Calculated properties

Task: estimate the r²SCAN+rVV10 result for LiNa2SbTe3 in No. 198.
Answer: ρ 4.44 g/cm3, energy above the lowest-energy combination of other phases 63 meV/atom and cohesive energy 2.77 eV per atom